Calculated properties

Task: estimate the PBEsol+D3(BJ) result for rhombohedral Li4AgNBr2 (space group R-3m, No. 166).
Answer: conduction-band effective mass 0.25 m_e

Q: What does rVV10 give for orthorhombic La2SeO5 (space group Aem2, No. 39)?
A: The conduction-band effective mass is 2.51 m_e.